{"formula": "methylated amorphous SiO2 (a model of SiOCH), with 2.8 Si-CH3 and 1.4 OH per nm²", "case": "reaction Ru(tmm)(CO)3 → Ru(tmm)(CO)2* + CO (Ru(tmm)(CO)3 = tricarbonyl(trimethylenemethane)ruthenium) at a full inhibitor layer of bis(dimethylamino)dimethylsilane (bound by SiMe2(NMe2)2 + H* → SiC4H12N* + C2H7N; 0.7 per nm²), 1.45 nm² cell", "xc": "rev-vdW-DF2//r2SCAN+rVV10", "remark": "not checked against measurements; from a constrained structure, not a true saddle; one patch of a glass that a learned potential made; the constraint may raise the top; the slab may have a lower form", "energy of the transition state with respect to the separated reactants [eV]": 2.27, "E_TS − E_IS, with the adsorbed state as initial state (IS) [eV]": 2.81, "TS energy on the inhibited surface relative to that on the uninhibited surface, each at its best site [eV]": 1.07}